DFT results

We ran r2SCAN+D3(BJ) on a sheet of BaSbSe2F in P21/c (1 layer) and found that its electron affinity is 4.1 eV.